compound, space group, system, theory, V/N [Å3/atom]
KTlBr₂, Amm2, -, r2SCAN+rVV10, 32.7
RbCuBr3, Pm-3m, -, PBEsol, 26.2
RuRh8, Immm, no spin, r2SCAN, 13.7
NaPS2, Cm, -, HSE06, 22.3